Calculated properties

According to DFT-r2SCAN, aluminum at the [11̄0] tilt Σ3 (112) symmetric coincidence-site-lattice grain boundary in BCC W (one solute per 0.74 nm² of boundary area) (remark: not checked against measurements) has a solute energy at the most stable free-surface site on either side of the fracture, relative to substitutional solution in bulk W (negative = segregates) of -1.39 eV.

According to ωB97M-V/SMD//B3LYP-D4, the first transition state in the aqueous oxidation of the Si-H bond of Si(SiH3)(OH)2-H (a cluster model of silicon) by H2O2 with F⁻ (3 further explicit waters, etchant at 1 mol/L, its parts already together, multistep oxidation; at this point: Si-O forms and 2 H transfers) has a WBI of the Si–H bond to the leaving group of 0.84, a charge of the central Si in Knizia's intrinsic atomic orbital scheme of 1.25 e, a leaving-hydrogen IAO charge of -0.22 e and a WBI of the forming Si–O bond of 0.10.

According to rev-vdW-DF2//r2SCAN+rVV10, the reaction 1/2 O2(g) → O(surface) on Ge(110) whose top Ge atoms each carry one H, after 17.7 O per nm² have adsorbed (periodic surface cell, 1.36 nm² in area) (remark: r2SCAN+rVV10 missed its lab check on metals; a rebuilt layer, which a real surface needn't reach) has a mean ΔE_rxn from zero up to this coverage of -2.62 eV and a mean reaction energy between 8.8 nm⁻² and this coverage of -2.53 eV.

At the HISS level, the B_Si defect in zircon-type hafnium silicate (N↑ − N↓ equivalent to 1 μB at q = 0 and 0 μB at q = -1) (remark: the carrier changes its orbital on the way; such barriers missed their lab check, and real ones can be far lower) shows a Marcus barrier for valence-band hole capture by the -1 charge state of 0.00 eV.

According to r2SCAN+rVV10, a Br atom (bonded to Ti of the surface; accepting an H bond from O) of reacted HBr (split into Br (on Ti) and H (on O)) on chlorinated rutile TiO2(110), with 2.6 terminal Cl and 2.6 bridging Cl per nm² (coverage 0.87 per nm²) (remark: other products may be lower) has a Br–Ti bond length to the surface of 2.46 angstrom, a r(H···A) as hydrogen-bond acceptor from O–H of 2.36 angstrom and a vertical offset Δz from the highest non-H atom of the pre-adsorption surface of 0.1 angstrom.

At the rev-vdW-DF2 level, the band of the Ge-Si stretch of SiH3 bonded to Ge (one mode per cell) at the reacting site after the step SiH3Cl(g) → SiH3* + Cl* (at the two atoms of one dimer (bare Ge and bare Ge)) on Si(001)-2×1 with adsorbed H on all spectator sites (computational cell 2.4 nm² in area) (remark: the product may have lower forms) shows a vibrational frequency in the harmonic approximation of 336 1/cm.

According to ωB97X-D3(BJ), the gas-phase formation of TaH₃Br₂ and SiH₃Br from TaH₂Br₃ and SiH₄ via ligand exchange has a R_Ta–Br (reacting bond in reactant 1) of 2.41 angstrom, a MBO(Ta–Br) for the reacting bond in the first reactant of 1.18, a net charge on the Ta atom in reactant 1 by Hirshfeld partitioning of 0.48 e, a second reactant's reacting Si–H bond length of 1.48 angstrom, a Mayer bond index for the Si-H bond that reacts in the second reactant of 0.96 and a Hirshfeld partial charge on the Si atom of the second reactant of 0.29 e.

At the r2SCAN on HSE06 geometries level, La_Hf-N_O in monoclinic hafnium oxide (charge -1, spin 1/2, on the O site with 4 Hf at a mean 2.20 Å, about C1 symmetry, nucleus: La with 6 O at 2.23 to 2.44 Å and 1 N at 2.42 Å, part of the defect, 2.42 Å from the atom with the most spin) (remark: this charge is never the stable one; the isotropic part lacks core polarization) shows an isotropic part of the ¹³⁹La hyperfine tensor of 189 MHz and an axial component T of the ¹³⁹La A-tensor (A∥ = a_iso + 2T) of 76.5 MHz.

According to r2SCAN+rVV10, GaN(0001) with F at three quarters of a monolayer relative to top Ga, after HF adsorption of 5.7 per nm² (periodic surface cell, 1.05 nm² in area) (remark: a rebuilt layer, which a real surface needn't reach; the polar slab has an unscreened field) has an average Bader atomic charge before the modification, for lifted surface N bonded to 3 of the added H of -1.66 e and a mean Bader charge after the modification, lifted surface N bonded to 3 H of the added atoms of -1.22 e.

At the LAK on r2SCAN geometries level, an In atom (with a share of the trapped electrons; neighbours O at 2.08, 2.25, 2.28, 2.28 and 2.29 Å; nearest metal In at 3.01 Å; 2.08 Å from the defect) at an O vacancy (charge 0; the missing O was bonded to 3 In and 1 Ga; nearest metals In at 2.0 Å, In at 2.1 Å, In at 2.1 Å, Ga at 2.3 Å and Ga at 4.0 Å) in amorphous InGaO_x (In/Ga = 2/1) (remark: such values missed their lab check, which had only other elements; a learned potential made the glass; it may ionize in a larger cell) shows a ¹¹⁵In quadrupole coupling C_Q (eQV_zz/h) of -174 MHz and an EFG asymmetry parameter η of 0.81.

At the HSE06-D3(BJ)//r2SCAN+rVV10 level, the etch step (*N)2SiF2 + HF(g) + H2O(g) → (*N)SiF3 + *NH + H2O(g) (HF breaking the Si-N back bond, with H2O as the proton's relay; once the site has reacted with 1 HF) on amorphous Si3N4 with 4.3 NH2 and 4.3 NH per nm² (at the Si that starts bonded to F at 1.59, F at 1.60, N at 1.71 and N at 1.73 Å, whose 1.71 Å bond breaks, 1.16 nm² cell) (remark: not checked against measurements; its edge-sharing tetrahedra may be unusually reactive; one patch of a glass that a learned potential made; one site of one small amorphous model; the surface is metastable, as it has a lower form) shows a ΔE (separated reactants → separated products) of -0.82 eV and an adsorbed product complex energy with respect to the isolated reactants of -1.23 eV.

According to HISS, a near-interface V_S–Cl defect in an a-HfO₂/ML WS₂ stack (within 1L WS₂, 1.5 Å away from interface no. 1) (remark: one site in one model; shallow levels aren't counted; includes a wider rearrangement of the stack; its depth differs with its charge) has a ground-state charge for an electron chemical potential at the VBM of monolayer WS₂ of 1 e and an energetically most favourable defect charge with the Fermi level at the CB edge of a single WS₂ layer of -2 e.

At the DFT-r2SCAN level, vacancy-mediated In diffusion in RuTi (No. 221) (substitutional on the Ti site, paired with V_Ti) (remark: not checked against measurements; an upper bound; activation energies built on it missed their lab check) shows a 3D migration barrier of 2.59 eV and an E_saddle,max (solute hops) − E_min (solute–vacancy pair) of 2.41 eV.

At the rev-vdW-DF2 level, the reaction Pt(CH3)3(Cp)* + O* → Pt(CH3)3* + cyclo[CH(O)CHCHCHCH]* on Pt(111) (remark: this method missed its lab check; only an estimate, as no saddle converged) shows an E_act vs. separately adsorbed reactants of 0.58 eV.

According to DFT-HSE06, Sc_Hf-V_O in HfZrO₄ (HZO) (No. 7) (polar orthorhombic phase, Hf and Zr in alternate (001) planes, charge 0, spin 1/2, on the O site with 2 Hf and 1 Zr at a mean 2.11 Å, about C1 symmetry, nucleus: Zr with 7 O at 2.04 to 2.28 Å, 3.54 Å from the atom with the most spin) (remark: the isotropic part is numerically unsure by about 3 MHz; the isotropic part lacks core polarization) has an isotropic hyperfine parameter a for zirconium-91 of -11.6 MHz.

According to ωB97X-D3(BJ), the gas-phase oxidative addition Ru(CH3)Cp(CO) + GeH4 → RuH(GeH3)(CH3)Cp(CO) has a distance in the product between the formerly bonded Ge and H atoms of 2.08 angstrom, a residual Ge···H Mayer bond order in the product after cleavage of that bond of 0.18, a r_Ru–Ge (new bond, product geometry) of 2.44 angstrom, a MBO of the newly formed Ru–Ge bond in the product of 0.79, a r_Ru–H (new bond, product geometry) of 1.59 angstrom and a MBO of the newly formed Ru–H bond in the product of 0.71.

At the DFT-r2SCAN level, the (30-31)[1-210] symmetric tilt grain boundary in hcp Ti shows a minimum Ti-Ti internuclear distance of 2.53 angstrom.

At the HSE06 on r2SCAN geometries level, an In atom (bonded to 6 O; 3.90 Å from the defect) at an O vacancy holding two H (charge 0; as two H on metals; the missing O was bonded to 2 In and 2 Zn; nearest metals In at 2.1 Å, Zn at 2.3 Å, In at 2.4 Å, Zn at 2.6 Å and Zn at 3.7 Å) in amorphous In-Ga-Zn oxide (In:Ga:Zn = 5:1:3) (remark: such values missed their lab check, which had only other elements; a learned potential made the glass) shows a ¹¹⁵In quadrupole coupling C_Q (eQV_zz/h) of 225 MHz.

At the DFT-r2SCAN level, a substrate-free layer, 1.25 nm thick, parallel to the (110) plane of PtAl₂ (platinum dialuminide) (No. 225) (6-layer slab at 300 K, current in the [001] direction) (remark: not checked against measurements) shows a ballistic conductance per width G/W at -0.2 eV relative to the Fermi level of 13.1 G₀/nm, a ballistic conductance per width G/W at -0.1 eV relative to the Fermi level of 13.0 G₀/nm, a ballistic conductance per width G/W at +0.1 eV relative to the Fermi level of 11.5 G₀/nm and a ballistic conductance per width G/W at +0.2 eV relative to the Fermi level of 10.7 G₀/nm.

At the r2SCAN+rVV10 level, the reaction Si-C + HCl → Si-Cl + H-C of one molecule with one Si-C bond in hydrogenated amorphous silicon carbide (a-SiC:H, 42 at.% H, Si₄₀C₄₄H₆₀ cell) (reaction at Si having 1 Si–H and 3 Si–C bonds, cleaving a representative 1.95 Å bond to C that is 4-fold coordinated by Si at 108°, 109° and 110° to the cleaved bond) (remark: not checked against measurements; the glass is a bond-switching model) shows an initial-state energy (molecule next to the bond) referenced to the free gas and the bare glass of 0.70 eV.

According to HSE06 on r2SCAN geometries, an O atom (bonded to 2 In and 1 Ga; 2.91 Å from the defect) at an O vacancy (charge 0; the missing O was bonded to 1 In and 2 Ga; nearest metals In at 1.6 Å, Ga at 1.7 Å, Ga at 2.2 Å, Zn at 3.4 Å and Zn at 3.5 Å) in a-In–Ga–Zn–O with cation ratio In:Ga:Zn = 2:1:1 (remark: such values missed their lab check; a learned potential made the glass) has a C_Q(¹⁷O) of 5.34 MHz.

According to r2SCAN on HSE06 geometries, a S dopant on a C site next to a vanadium dopant on a Si site in 4H-silicon carbide (4H polytype, charge 0, spin 3/2, on the quasi-cubic site of C and the quasi-cubic site of Si, about Cs symmetry, nucleus: V with 4 C at 2.02 to 2.49 Å and 1 S at 2.30 Å, part of the defect and with the most spin) has a ∫(ρ↑ − ρ↓) dV over the atom's Voronoi cell of 2.107 electrons.

According to DD-PBE0 on HSE06 geometries, Hf_Al-Hf_Al in theta-alumina (charge +1, spin 1/2, on the Al site with 6 O at a mean 1.93 Å and the Al site with 6 O at a mean 1.93 Å, about Cs symmetry, nucleus: Al with 4 O at 1.74 to 1.78 Å, 3.25 Å from the atom with the most spin, mean of 2 alike) (remark: the isotropic part lacks core polarization) has a ²⁷Al isotropic hyperfine coupling constant of 8.77 MHz and a ²⁷Al anisotropic hyperfine constant b (A∥ = a + 2b) of 0.49 MHz.

According to ωB97X-D3(BJ), gaseous TeMe(NHtBu)⁺ (doublet, cation of: (tert-butylamido)(methyl)tellurium) (remark: the ion is at best metastable) has a net atomic charge of tellurium in the Hirshfeld scheme of 0.58 e, a Hirshfeld charge of the methyl ligand of 0.12 e, a Hirshfeld fragment charge, NH-t-Bu of 0.30 e, a Hirshfeld spin population ρ_spin(Te) of 0.57, a Hirshfeld spin population on CH₃ of 0.03 and a Hirshfeld spin population on the t-BuNH ligand of 0.40.

According to HISS, Pt on Ti's site in tetragonal SrTiO3 (I4/mcm) (net spin 0 μB at charge 0 and 1 μB at charge -1) (remark: depends on the cell's size; may include a distortion of the host itself; this method missed its lab check) has an ε(−/0) − E_v of 3.75 eV and an E_c − ε(−/0) of 0.31 eV.

According to DFT-r2SCAN, the Nᵢ defect in NbAl₃ (niobium trialuminide) (No. 139) (energetically preferred site, N with 5 Al and 1 Nb neighbors, NH₃ as the N source, H₂ released) (remark: not checked against measurements) has an energy of solution ΔE_sol (ZPE not included) of 1.69 eV and a solution energy E_sol including zero-point energy of 1.27 eV.

According to DFT-r2SCAN, F solute at the Σ3 (112)[11̄0] STGB in fcc Al (Al-site substitution at the loosest site, GB area per solute 0.78 nm²) (remark: this method missed its lab check; the solute relaxes over 1 Å off that site) has a segregation energy from its most stable form, off the lattice sites beside an empty Al site, in bulk Al (negative if bound) of -0.40 eV.

According to r2SCAN on r2SCAN+rVV10 geometries, a surface Ti atom (bonded to 8 Si, and to O of the adsorbate; 0.1 Å above the adsorbate-free surface's top heavy atom) beside reacted SiMe3(OMe) (split into C3H9Si (on Si and Ti) and CH3O (on Ti)) on bare, unpassivated (001) surface of the C54 polymorph of TiSi₂ (at a coverage of 0.64/nm²) (remark: the thin slab distorts; the surface is metastable, as it has a lower form; other products may be lower) has a Q_Bader of Ti (ground state) of 1.48 e and a Bader atomic charge q(Ti) in the core-hole final state, hole charge counted of 1.07 e.

At the DD-PBE0 on HSE06 geometries level, the Li_C defect in diamond (carbon) (charge -2, spin 1/2, about C3v symmetry, nucleus: C with 4 C at 1.49 to 1.55 Å, 1.49 Å from the atom with the most spin, mean of 3 alike) shows an A_iso(¹³C) of -12.8 MHz, an anisotropic ¹³C HFC A_aniso (A∥ = A_iso + 2A_aniso) of 1.35 MHz and a ∫(ρ↑ − ρ↓) dV over the atom's Voronoi cell of 0.000 electrons.

According to PBEsol ΔSCF on HSE06 geometries, an N atom (bonded to 4 Ga at 1.95 to 2.00 Å; 3.1 Å from the defect's centre; 6.2 Å into the GaN from the interface at the N face (000-1) of GaN) at an N vacancy (charge 0; spin moment 1 μB; 6.2 Å into the GaN from the interface at the N face (000-1) of GaN) in a stack of coherent epitaxial film of Al₀.₂₅Ga₀.₇₅N on the (0001) surface of GaN (remark: atoms' shifts narrowly missed their lab check; one small model of the interface; the alloy is an ordered stand-in; the mean of any spin-split line) has a N 1s binding energy shift referenced to the average in the interior of defect-free GaN of 0.00 eV.

At the LAK on r2SCAN geometries level, a Ga atom (neighbours O at 1.84, 1.84, 1.85 and 1.85 Å; nearest metal Zn at 2.89 Å; 4.41 Å from the defect) at an O vacancy holding one H (charge 0; as H on metal; the missing O was bonded to 1 Ga and 3 Zn; nearest metals Zn at 1.7 Å, Zn at 2.0 Å, Ga at 2.2 Å, Zn at 2.7 Å and Zn at 3.0 Å) in amorphous GaZnO_x (Ga/Zn = 1/1) (remark: a learned potential made the glass; it may ionize in a larger cell; this form is never the stable one in HSE06) shows a s-orbital spin population in the atom's PAW sphere of 0.003 electrons, a p contribution to the atom's net spin in its projector augmented-wave (PAW) sphere of 0.002 electrons and a net spin of d character in the atom's projector augmented-wave sphere of 0.001 electrons.

At the DFT-r2SCAN level, an O atom (bonded to 2 In and 2 Ga; 3.54 Å from the defect) at an O vacancy with one H 2.7 Å away (charge -1; as H on metal; the missing O was bonded to 1 In and 2 Ga; the metals nearest to the vacant site are Ga at 0.8 Å, In at 2.3 Å, Ga at 2.8 Å, Ga at 3.2 Å and Ga at 3.5 Å) in amorphous InGaO_x (In/Ga = 1/2) (remark: such values missed their lab check; a learned potential made the glass; metals trap two of the electrons, and in HSE06 such forms are almost never as stable as charge +1) shows a C_Q(¹⁷O) of -2.29 MHz and an EFG asymmetry parameter η of 0.86.